{"formula": "Ru(0001) with a quarter monolayer of atomic oxygen adsorbed at hcp hollows in a (2×2) arrangement", "case": "surface Ru atom (bonded to O and 9 Ru, and to B of the adsorbate; 1.1 Å below the adsorbate-free surface's top heavy atom) beside intact adsorbed BH3, adsorbed at a surface density of 0.99 × 10¹⁴ per cm²", "xc": "r2SCAN on r2SCAN+rVV10 geometries", "remark": "at best metastable, as a reacted form is lower", "Ru Bader charge (ground state) [e]": 0.16, "atoms-in-molecules (AIM) charge on Ru with the core vacancy present and its charge counted [e]": -0.16}